Within r2SCAN+rVV10, Ag2PtMoTe6 [P3m1] is found to have a density ρ of 7.91 g/cc, an energy above the lowest-energy combination of other phases of 144 meV atom⁻¹, a cohesive energy E_c of 3.45 eV/atom and a density of states at the Fermi level of 0.40 per eV per atom.
cubic Fe₆PbO₁₀ [F23] was studied in r2SCAN+U, where its density ρ equals 4.63 g/cc.
tetragonal Pd₂Sc₅Sb [I4/mcm] was studied in DFT (PBEsol), where its density ρ equals 5.69 g/cc, its energy above the lowest-energy combination of other phases equals 34 meV atom⁻¹ and its density of states at the Fermi level equals 0.59 per eV per atom.
monoclinic PdBe₂Br₆ [P2₁/c] was studied in optB86b-vdW, where its density ρ equals 4.25 g/cc and its energy above the lowest-energy combination of other phases equals 32 meV atom⁻¹.
Within r2SCAN+rVV10, triclinic SnSc₂SiSe₆ [P1̄] is found to have a density ρ of 4.39 g/cc, an energy above the lowest-energy combination of other phases of 72 meV atom⁻¹ and a cohesive energy E_c of 4.45 eV/atom.
trigonal ZrMnN₂ [P3m1] was studied in r2SCAN meta-GGA, where its density ρ equals 5.79 g/cc, its energy above the lowest-energy combination of other phases equals 9 meV atom⁻¹ and its cohesive energy E_c equals 5.91 eV/atom.
Within r2SCAN meta-GGA, monoclinic Co₂Fe₈Ba₃K₂As₁₀ [C2/m] is found to have a density ρ of 5.66 g/cc, an energy above the lowest-energy combination of other phases of 14 meV atom⁻¹, a cohesive energy E_c of 3.89 eV/atom and a density of states at the Fermi level of 0.12 per eV per atom.
Within r2SCAN meta-GGA, ScMgNi5 [R3m] is found to have a density ρ of 6.70 g/cc, an energy above the lowest-energy combination of other phases of 15 meV atom⁻¹, a cohesive energy E_c of 4.46 eV/atom and a density of states at the Fermi level of 0.77 per eV per atom.